DFT results

PBE+D3(BJ) run on Sb2SSeI2 (Pmn21) (remark: doubtful: the k-points may have missed a band edge, or a crossing of bands) finished: electron effective mass = 0.33 m0
PBE run on NbBiPb₂O₆ (Pmm2, #25) finished: electron effective mass = 0.56 m0
PBE run on ordered Ba₀.₅Ca₀.₅FCl (R3̄m, #166) finished: electron effective mass = 1.00 m0
PBEsol run on Al₃Ga₃InSb₇ (Cm, #8) finished: electron effective mass = 0.03 m0
WC run on tetragonal HfO₂ finished: electron effective mass = 0.87 m0
WC run on Si2COS (Cc) finished: electron effective mass = 0.62 m0
r2SCAN run on Hf₂GeO₆ (Immm, #71) finished: electron effective mass = 0.57 m0
PBE+D3 run on sinoite (Si₂N₂O), +1% biaxial strain in the (100) plane finished: electron effective mass = 0.46 m0
PBE run on SnTiPb₂O₆ (P4/mmm, #123) finished: electron effective mass = 0.29 m0
rev-vdW-DF2 run on Ge₂Bi₂Te₅ (R3m, #160) (remark: doubtful: the gap is so narrow that the bands may be inverted) finished: electron effective mass = 0.19 m0
LDA (VWN) run on Na2LaYO4 (C2/m), -3% uniaxial strain along [100] finished: electron effective mass = 0.46 m0
r2SCAN run on WHfO₅ (Pm, #6) finished: electron effective mass = 0.74 m0
r2SCAN run on Cs2LiSbI6 (Fm-3m) finished: electron effective mass = 0.36 m0
r2SCAN run on ordered Hg₀.₅Zn₀.₅S (P6₃mc, #186), +0.75% uniaxial strain along [1-100] finished: electron effective mass = 0.10 m0
PBEsol run on Ga4AlN5 (I-4m2), -0.75% biaxial strain in the (100) plane finished: electron effective mass = 0.19 m0
LDA (VWN) run on YScN₂ (P3m1, #156) finished: electron effective mass = 0.69 m0